Compound & Symmetry & Case & Theory & Hole effective mass m$_{h}$* harmonically averaged over directions [m_e] & E$_{strained}$ − E$_{unstrained}$ [meV atom⁻¹] & σ$_{uniaxial}$ (tensile > 0) [GPa] \\
\hline
TaNbO$_{5}$ & Pm & +2% [001] uniaxial strain & DFT-PBEsol & 2.016 & 1.128 & 1.720 \\